Calculated properties

freestanding HfO₂ membrane with (111) faces and 5 cation layers, derived from the polar oIII polymorph (Pca2_1), P ∥ c, 1 HCl(ads) per face, 45 Å² cell by r2SCAN+rVV10 (remark: not checked against measurements) → average bond length d_avg of O coordinated to 4 metal atoms at the surface with negative polarization charge 2.18 angstrom, avg. O Bader charge (bound to 4 cations, negative polar face) -1.32 e, mean bond length ⟨d⟩ between OH and its 2 cation neighbours on the face with negative bound charge 2.14 angstrom, mean net charge from Bader analysis of OH with 2 cation neighbours on the polarisation's negative face -0.68 e
one Re atom on free-standing pristine monolayer 1T-ZrS2 by HSE06+rVV10 on r2SCAN+rVV10 geometries (remark: not checked against measurements) → penetration barrier through the sheet from the landing site 1.77 eV
unimolecular decomposition of the free IrOI cation to I + IrO⁺ by ωB97M-V//ωB97X-D3(BJ) (remark: not checked against measurements; a ground state's spin is unsure; spin-contaminated) → ΔE_diss(0 K) 2.64 eV
rutile TiO₂, Cu_Ti center, charge +2, spin 5/2, about C1 symmetry, nucleus: Ti with 6 O at 1.82 to 2.13 Å, 3.19 Å from the atom with the most spin by r2SCAN on HSE06 geometries (remark: hardly checked against measurements for such a metal; a lower, rearranged state exists; in a test radical the isotropic part was over 25% off the all-electron value) → isotropic part of the ⁴⁷Ti hyperfine tensor 2.06 MHz, anisotropic HFCC b(⁴⁷Ti) in A∥ = A_iso + 2b -0.04 MHz
Si, B_Si-Cᵢ complex, defect charge of -1 by r2SCAN (remark: such values missed their lab check; one k-point can split like atoms by about 0.3 eV; the frozen core may make Si's shifts 10 to 20% too large) → initial-state Si 2p core-level shift (CLS) in binding energy vs. pristine bulk, mean over 2 atoms 2.2 Å from the defect centre -0.12 eV, initial-state Si 2p core-level binding energy shift relative to the pristine crystal for an atom 2.4 Å from the defect center -0.51 eV, initial-state Si 2p core-level binding energy shift relative to the pristine crystal for an atom 2.5 Å from the defect center -0.55 eV, initial-state Si 2p core-level binding energy shift relative to the pristine crystal for an atom 3.6 Å from the defect center -0.11 eV, initial-state Si 2p core-level binding energy shift relative to the pristine crystal for an atom 3.7 Å from the defect center -0.11 eV, initial-state Si 2p core-level shift (CLS) in binding energy vs. pristine bulk, mean over 4 atoms 3.8 Å from the defect centre -0.41 eV
Σ5 (210)[001] symmetric tilt grain boundary in fcc Cu, cutoff 450 eV, 30-site bicrystal, shortest transverse dimension 3.6 Å, GBs spaced 12 Å, strained in tension along the normal at 0 K with transverse lattice vectors frozen by RPBE (remark: not checked against measurements; usually a few % past an instability) → ideal strength in tension, taken as the highest normal stress 14.8 GPa
gaseous ZrMe⁺, triplet, cation of: methylzirconium by r2SCAN-D4//ωB97X-D3(BJ) (remark: the singlet is spin-contaminated, so the true gap is probably about twice this) → Eel(S = 0) − Eel(S = 1) 0.21 eV
amorphous SiO₂ with 4.1 OH/nm², bis(ethylcyclopentadienyl)ruthenium adsorbed on a full inhibitor layer of benzotriazole (bound by benzotriazole + OH* → C6H4N3* + H2O; 2.1 per nm²), 1.45 nm² surface unit cell, gas-phase pressure of 10 Pa by transition-state theory on ωB97M-V//r2SCAN+rVV10 (remark: not checked against measurements; one patch of a glass that a learned potential made; the slab has a lower form; with estimated vibrations) → log10(θ) at adsorption-desorption equilibrium for the intact molecule, 250 °C, reactions ignored -3.7
a regular O atom near the interface of amorphous SiO2 on amorphous InGaZnO4 (model 2), 0.5 Å into the amorphous InGaZnO4 from interface 1, total charge +1, reaction: O-H → H on another O, sought towards the channel's middle by HISS + transition-state theory with a kT/h prefactor (remark: one path at one site in one model; an end point may not be fully relaxed; may include a change elsewhere in the stack; the path dips below its start; not checked against measurements) → log10 of the ZPE-corrected forward rate constant in s⁻¹ at 125 °C 6.9, log10 of the ZPE-corrected forward rate constant in s⁻¹ at 400 °C 9.6
rock-salt phase of AlN containing 4.17 at.% Mg (cation basis) and 4.17 at.% O (anion basis), fully relaxed Al₄₆Mg₂N₄₆O₂ supercell, one special quasi-random structure by HSE06 on r2SCAN+rVV10 geometries (remark: not checked against measurements) → highest occupied level relative to that of the wurtzite phase, aligned at the anions 0.77 eV, conduction band minimum relative to that of the wurtzite phase, anion-aligned 1.42 eV
MoO₂Cl₂ adsorbed on H-precovered Mo(321) with 10.8 H atoms per nm², 1.11 nm² of surface per periodic cell by r2SCAN+rVV10//rev-vdW-DF2 (remark: the same calculation in rev-vdW-DF2 missed its lab check on clean surfaces; a pose with a barely broken bond is lower; an adsorbed state may be short-lived; it may split as it lands) → surface binding energy of the adsorbate, Eb (negative if bound) -5.00 eV, adsorption energy relative to that on the clean surface (positive = destabilized) 1.81 eV
Br⁻ + AlI dissociation channel of isolated AlBrI⁻ by ωB97M-V//ωB97X-D3(BJ) (remark: not checked against measurements) → ΔE_diss(0 K) 1.65 eV
one N atom replacing one O atom in amorphous Ga-Zn oxide (Ga:Zn atomic ratio 1:1), at an O site with original bond lengths of 1.83 and 1.84 Å (Ga–O) and 1.98 Å (Zn–O) by r2SCAN (remark: a learned potential made the glass; not checked against measurements, and a related check on crystals missed; a single hole may be bound too weakly; one site in one model) → (0/-) charge transition level below the CBM 1.00 eV, (0/-) charge transition level above the VBM 0.85 eV
single Ti adatom at an A step (with a square microfacet) of Ru(0001) by PBEsol → nearest-neighbour distance to Ru at the foot of the step 2.42 angstrom, Bader atomic charge at the step foot 1.12 e, absolute Hirshfeld spin moment at the foot of the step 0.00 Bohr magnetons
the reaction CH3CH(C)NC(CH3)NCH(CH)CH3* → CH3CH(C)NC(CH3)N* + CH3CHCH* on Co(0001) by RPBE//rev-vdW-DF2 (remark: not checked against measurements) → ΔE of reaction with adsorbates at infinite separation -0.67 eV
zinc-blende SiGe, Pd_Si center, alloy with ordered site occupancies, energetically preferred defect structure taken separately for each charge by HSE06 (remark: the spin is unsure; not checked against measurements) → lowest eigenvalue of the elastic dipole tensor in charge state -1, with the Fermi level at the VBM (positive for lattice expansion) -6.4 eV, middle eigenvalue of the elastic dipole tensor, charge state -1, EF at the valence band maximum (positive for lattice expansion) -1.1 eV, largest principal elastic dipole component, q = -1, Fermi level referenced to and set at the VBM (positive sign for lattice dilation) 8.9 eV
polar Pca2₁ phase of HfO₂ with 75 cat.% Zr, at zero stress, single quasirandom Zr₂₄Hf₈O₆₄ supercell without domain walls, tensor axes: 1 long axis, 3 along P (P = 0 in fluorite) by r2SCAN (remark: not checked against measurements) → elastic constant C11 365 GPa, elastic constant C22 395 GPa, elastic constant C33 388 GPa, elastic constant C23 128 GPa, elastic constant C13 105 GPa, elastic constant C12 140 GPa
the gas-phase dissociative ionization e⁻ + GaCl(NMe2)2 → GaCl(NMe2) + NMe2⁺ + 2 e⁻ by PBE0-D3(BJ)//ωB97X-D3(BJ) (remark: not checked against measurements; a ground state's spin is unsure; the ion is taken intact, though it has a lower isomer) → Eth (thermochemical, 0 K) 11.64 eV
theta-Al₂O₃, Mg_Al center, charge-state-specific ground-state geometry by DD-r2SCAN (remark: not checked against measurements) → defect relaxation volume in charge state -1 at EF = E_VBM 5.1 Å3, V_rel (q = -1, EF = CBM) -2.2 Å3, slope of defect formation energy vs. (001) biaxial tensile strain, charge state -1, Fermi level at VBM -114 meV/%, linear coefficient of E_f(ε) for uniaxial stress in the [100] direction, ε > 0 in tension, charge state -1, εF at the VBM -19 meV/%
amorphous Si₂₈B₆P₄O₇₅ (BPSG, 3 B : 2 P : 14 Si), reaction Si-O + NH3 → Si-NH2 + H-O of one molecule with one Si-O bond, averaged over 3 representative bonds by r2SCAN+rVV10 (remark: barely checked against measurements; the glass is a bond-switching model; probably about 0.2 eV too low, to judge by coupled cluster on molecules; at some sites a higher saddle may lie on the way) → transition state energy ETS (referenced to the free gas and pristine glass) 1.69 eV
Si•(O₂Si) dangling bond near the Si(111)/SiO₂ boundary, z = 1.4 Å into amorphous SiO₂, with z = 0 at interface 1 by HSE06 (remark: one site in one model; one charge is only metastable; this method missed its lab check) → defect level (0/-1) above EV of silicon 1.63 eV
monoclinic ZrO₂ [P2₁/c, monoclinic], Sn_Zr center, direction-averaged value for charge-neutral defects by r2SCAN + T-matrix and Boltzmann transport (remark: this method missed its lab check; the host's anharmonic force constants fit less well than usual) → defect concentration giving ΔκL/κL,0 = −10% at 300 K 1.2e+20 per cm³
the reaction NbI5* + SiCl3* → NbI4* + SiCl3I* on Si-terminated NbSi2(10-12) by rev-vdW-DF2 (remark: further bonds break past the saddle) → TS Nb···I distance (bond cleavage) 3.35 angstrom, I-Si separation at the saddle point for the nascent bond 3.26 angstrom, magnitude of the imaginary vibrational wavenumber at the saddle point, slab kept rigid 52 cm⁻¹, net charge on the adsorbate at the saddle point (Bader partitioning) -1.26 e, zero-point energy correction to the forward activation energy -0.01 eV
4H-SiC, Ti_C center, 4H structure, Ti relaxed to an interstitial-like position next to the vacant hexagonal carbon site, defect charge +2, 1×10²⁰ defects per cm³, excluding scattering by free carriers, mean over crystal directions by r2SCAN + T-matrix and Boltzmann transport (remark: this method missed its lab check on dopants that give free carriers; the defect's scattering is probably a little low) → suppression of the phonon thermal conductivity at 300 K 63 %, added lattice thermal resistivity Δ(1/κL) at 300 K 4.0 m K/kW